With r2SCAN+rVV10, we obtain for TiVInC in P63mc an enthalpy of formation of -0.65 eV per atom. With HSE03, we obtain for the (001) surface of Ta3Au2 in I4/mmm (7.6 Å film) a calculated energy gap of 0.00 eV. With BLYP, we obtain for a (112̄0)-oriented rhombohedral KNCO surface in R3m (6.2 Å film) a surface energy γ of 0.20 J/m2. With r²SCAN, we obtain for Zn substituting for Ga in MgHfRhGa in F-43m (1 in 8) a cell parameter a of 6.437 Å, an avg. dopant–NN distance (8 neighbors) of 2.772 Å and a relative change in volume per atom of -0.180 %.